Calculated properties

1. amorphous In-Zn mixed oxide with a molar In-to-Zn ratio of 5:1, O atom (bonded to 4 In; 2.69 Å from the defect) at an O vacancy (charge +2; the missing O was bonded to 4 In; nearest metals In at 2.4 Å, In at 2.4 Å, In at 2.5 Å, In at 2.6 Å and Zn at 3.7 Å): r²SCAN (remark: such values missed their lab check; a learned potential made the glass) ¹⁷O quadrupolar coupling constant C_Q -2.43 MHz, η (EFG) 0.41
2. 4H-SiC (P6₃mc), F_C–Sc_Si complex, 4H polytype, charge +1, spin 1/2, on the hexagonal site of C and the quasi-cubic site of Si, about Cs symmetry, nucleus: Si with 4 C at 1.87 to 1.90 Å, 2.89 Å from the atom with the most spin: PBEsol on HSE06 geometries spin density integrated over the atom's Voronoi cell 0.028 electrons
3. Mo atom adsorbed on Si-terminated MoSi₂(001) (C11b phase), ideal cut, lowest-energy termination: RPBE (remark: the same calculation in r2SCAN missed its lab check on pure metals' adatoms; its lowest form is Mo on Si's site plus Si adatom; this ideal face wouldn't be stable in equilibrium) barrier height for migration 1.00 eV, migration barrier counted from the lowest metastable state on its path 0.49 eV, saddle-point energy relative to the unreconstructed defect 0.40 eV
4. free-standing (101) slab of tetragonal (P42/nmc) HfO₂ with 6 cation layers, indexed on a 3.6 × 3.6 × 5.2 Å cell, with 2 H2O taken up on each face, doped with 2 Al for Hf and 1 O vacancy per 45 Å² cell, dopants in the second cation layer at the face with the lower vacuum level before doping: PBEsol on r2SCAN+rVV10 geometries (remark: the same calculation in r2SCAN+rVV10 missed its lab check; includes the doped film's leaving its phase) dopant segregation energy referenced to the central layers of the film (negative values favour segregation) -0.062 eV per Al
5. CdTe:Br (F-43m, N_Br = 2.3×10²⁰ cm⁻³, 1.56% of Te sites), periodic array of neutral dopants, at the undoped r2SCAN+rVV10 lattice, no spin-orbit coupling: LAK on r2SCAN geometries (remark: not checked against measurements) n/ND 1
6. heavily doped Si (Fd-3m) with Mn substituting for 0.781% of the host atoms (3.9×10²⁰ cm⁻³), periodic array of neutral dopants, at the undoped r2SCAN lattice, no spin-orbit coupling: LAK on r2SCAN geometries (remark: not checked against measurements; the valence band edge is ill-defined) calculated centre of the second-lowest majority-spin Mn d defect level in the gap relative to the valence-band edge 0.64 eV, calculated bottom of the second-lowest majority-spin Mn d level in the gap (above the valence band edge) 0.60 eV, calculated top of the second-lowest majority-spin Mn d level in the gap (above the valence band edge) 0.76 eV, occupancy of the next-to-lowest majority-spin Mn d level within the gap 0.0 %, share on Mn of the second-lowest majority-spin Mn d level in the gap 29 %
7. gaseous ZnEt(nBu), name: butyl(ethyl)zinc: binary-encounter-Bethe (BEB) theory on G0W0 levels//ωB97X-D3(BJ) (remark: this method missed its lab check) maximum total electron-impact ionization cross section 21.2 Å²
8. quartz (SiO₂) (P3₂21), Re_Si defect, charge 0, spin 1/2, about C2 symmetry, nucleus: Si with 4 O at 1.60 to 1.63 Å, 3.13 Å from the atom with the most spin, mean of 2 alike: r2SCAN on HSE06 geometries spin density integrated over the atom's Voronoi cell 0.005 electrons